According to DFT (PBEsol), Mo solute at the Σ7(0001) twist GB in hcp Ru (solute concentration per unit boundary area: 0.75 nm⁻²) (remark: the same calculation in r2SCAN missed its lab check) has a segregation energy at the most stable site, relative to the most stable site in bulk Ru (negative = bound) of -0.14 eV.